Simulation summary

Compound	Space group	Theory	Result
Mg2IBr3	P-3m1, trigonal	r2SCAN+rVV10	exfoliation energy 11.0 meV/Å²; exfoliation energy 48 meV/atom; layer ionisation energy 7.27 eV; layer electron affinity 2.03 eV
BaTe2F10	C2/c	r2SCAN+rVV10	exfoliation energy 27.7 meV/Å²; exfoliation energy 51 meV/atom; layer ionisation energy 7.88 eV